1. monoclinic CdGaSiN3 (Cc): HSE06+BSE median optical transition energy E_med 7.535 eV
2. Ti8MnWCo2 (C2/m), +4.5% shear strain between [100] and [010]: vdW-DF-cx average DOS within approximately ±0.4 eV of the Fermi level 1.353 states/eV per atom
3. orthorhombic ScB2N3 (Amm2): HSE06 V/N 10 Å³ per atom
4. rhombohedral La6IrO12 (R-3): LDA formation energy -3.2 eV/atom
5. La2CoO4 (Cmce), spins alternating (001) planes: r²SCAN maximum atom-resolved spin moment 2.336 μ_B [experimental value: La2CoO4 (Cmce): ordered moment 2.9 μB (for Co)]
6. BaNbO3 (P63/mmc): PBEsol+DMFT largest persistent d-electron local moment in the paramagnet 0.219 μ_B, instantaneous d-shell moment (maximum over sites) 1.458 μ_B, quasiparticle mass enhancement 1.194
7. Mg2STe (I-42d): GW (G0W0 from r2SCAN) calculated band gap Eg 4.2 eV
8. monoclinic W3MoSe4Te4 (Pm), (001) biaxial strain, ε = +1.5%: r2SCAN+D3(BJ) V/N 24 Å³ per atom
9. GaAlPAs (Pmm2): LDA calculated lowest direct band-gap energy E_dir 1.322 eV
10. hexagonal NbFe6Ge4Si2 (P6/mmm): LDA (remark: doubtful: it includes the strain energy of another functional's geometry) formation energy -0.4 eV/atom
11. orthorhombic La2Y4Au4ZnAgIn6 (Imm2): SevenNet-l3i5 (machine-learned potential) formation energy -0.7 eV/atom
12. tetragonal FeGaAl (I4mm): PBEsol second-order elastic constant C44 152.3 GPa, Hill-averaged Poisson ratio 0.241, vL (polycrystal) 6.574 km s⁻¹, aggregate shear-wave velocity VS 3.838 km s⁻¹, elastic Debye temperature θD 546.3 K